compound & symmetry & case & functional & result \\
\hline
Ga2Cu2LaMg & C2/m, No. 12 & neutral V(La) center, supercell size: 24 atoms & r²SCAN & near-Fermi-level density of states (DOS, window half-width ≈ 0.4 eV) 0.485 states/eV per atom \\
SnAl4Pt3La2 & P-4m2, No. 115 & - & r²SCAN & near-Fermi-level density of states (DOS, window half-width ≈ 0.4 eV) 0.553 states/eV per atom \\
SnCu2Te3 & Cm, No. 8 & Se(Sn) center, 1 in every 5 substituted & HSE & near-Fermi-level density of states (DOS, window half-width ≈ 0.4 eV) 0.277 states/eV per atom \\
FeN4 (iron tetranitride) & P-1, No. 2 & - & r²SCAN & near-Fermi-level density of states (DOS, window half-width ≈ 0.4 eV) 0.231 states/eV per atom; largest atomic spin magnetic moment 0.002 Bohr magnetons \\
PtIr3 & P4/mmm, No. 123 & neutral V(Ir) center (next to 12 Ir), supercell size: 48 atoms & rev-vdW-DF2 & near-Fermi-level density of states (DOS, window half-width ≈ 0.4 eV) 1.095 states/eV per atom \\
Ge3Bi2S6 & R3m, No. 160 & neutral Bi(i) center, supercell size: 33 atoms & DFT-LDA & near-Fermi-level density of states (DOS, window half-width ≈ 0.4 eV) 0.175 states/eV per atom \\
Al3MoSc2 & R-3m, No. 166 & neutral Mo(Sc) center, supercell size: 24 atoms & DFT-LDA & near-Fermi-level density of states (DOS, window half-width ≈ 0.4 eV) 0.731 states/eV per atom \\
ordered Zr0.25Ti0.75V2 & P3m1, No. 156 & - & AM05 & near-Fermi-level density of states (DOS, window half-width ≈ 0.4 eV) 1.802 states/eV per atom \\
Zn5Ni3La2 & P-4m2, No. 115 & neutral Ni(i) center, supercell size: 30 atoms & HISS & near-Fermi-level density of states (DOS, window half-width ≈ 0.4 eV) 0.384 states/eV per atom \\
In9Rh2 & P2_1/c, No. 14 & - & BEEF-vdW & near-Fermi-level density of states (DOS, window half-width ≈ 0.4 eV) 0.330 states/eV per atom \\
Bi2YLa5Te4 & C2, No. 5 & - & GGA-PBEsol & near-Fermi-level density of states (DOS, window half-width ≈ 0.4 eV) 0.585 states/eV per atom; GH 27.99 GPa; polycrystalline Young's modulus (Hill) 72.58 GPa; frequency of the highest optical mode at Γ in the computed cell 152.0 cm^-1; E_mix (ref. Y3BiTe2 and La3BiTe2, both Immm) 4.452 meV atom⁻¹; Hill-averaged Poisson ratio 0.297 \\
LaN2 & I4/mmm, No. 139 & - & GGA-PBEsol & near-Fermi-level density of states (DOS, window half-width ≈ 0.4 eV) 0.576 states/eV per atom \\
CaY2Cu2Al7 & C2/m & - & HSE & near-Fermi-level density of states (DOS, window half-width ≈ 0.4 eV) 0.322 states/eV per atom \\
InIr2Sc4 & R-3m, No. 166 & Pd(Ir) center, 1 in every 8 substituted & r²SCAN & near-Fermi-level density of states (DOS, window half-width ≈ 0.4 eV) 0.539 states/eV per atom \\
Sr2Zn2In3Ga3 & C2 & - & r²SCAN+SOC & near-Fermi-level density of states (DOS, window half-width ≈ 0.4 eV) 0.306 states/eV per atom; E_mix (ref. SrZnIn3 and SrZnGa3, both I4mm) 28.42 meV atom⁻¹ \\
Zn4CuCa2Ge3 & C222, No. 21 & - & GGA-PBEsol & near-Fermi-level density of states (DOS, window half-width ≈ 0.4 eV) 0.257 states/eV per atom \\